Simulation summary

We ran AM05 on the (001) surface of diamond cubic Si (space group Fd-3m) (9.6 Å film, hydrogen-capped) (remark: doubtful: it includes the strain energy of another functional's geometry) and found that its γ (relative to bulk and molecular H2) is 0.491 J/m^2.